Computed values

Crystal & System & Functional & Remark & Result \\
\hline
amorphous Ga-Zn-O with Ga:Zn = 5:1 & Ga atom (neighbours O at 1.85, 1.86 and 1.88 Å; H at 1.55 Å; nearest metal Ga at 2.75 Å; 1.55 Å from the defect) at interstitial H (charge -1; as H on metal; nearest metals Ga at 1.5 Å, Ga at 2.5 Å, Ga at 2.8 Å, Ga at 2.9 Å and Ga at 2.9 Å) & DFT (r2SCAN) & such values missed their lab check; a learned potential made the glass; usually not the lowest form at this charge; includes a lasting rearrangement of the glass & ⁷¹Ga quadrupolar coupling constant C_Q 21.3 MHz; asymmetry η_Q of the quadrupole coupling tensor 0.88 \\
non-crystalline In–Ga–Zn oxide with [In]:[Ga]:[Zn] = 2:1:3 & O atom (bonded to 1 In, 1 Ga and 2 Zn; 3.45 Å from the defect) at an O vacancy (charge 0; the missing O was bonded to 2 In and 1 Zn; nearest metals In at 1.7 Å, In at 2.2 Å, Zn at 2.4 Å, In at 3.0 Å and In at 3.1 Å) & HSE06 on r2SCAN geometries & such values missed their lab check; a learned potential made the glass & ¹⁷O quadrupolar coupling constant C_Q 2.52 MHz \\